Calculated properties

Calculations on C5H5NS (P21/c) with r2SCAN+rVV10 yield a nearest neighbours (H–N) of 1.05 Å, a nearest neighbours (C–H) of 1.08 Å, a nearest neighbours (C–C) of 1.37 Å and a nearest neighbours (C–S) of 1.71 Å. Calculations on MnPt4Zn5 (Pmma) with DFT (r2SCAN) yield a states at the Fermi level per eV per atom of its element (Mn 3d) of 0.54, a states at the Fermi level per eV per atom of its element (Pt 5d) of 0.25 and a states at the Fermi level per eV per atom of its element (Zn 3d) of 0.010.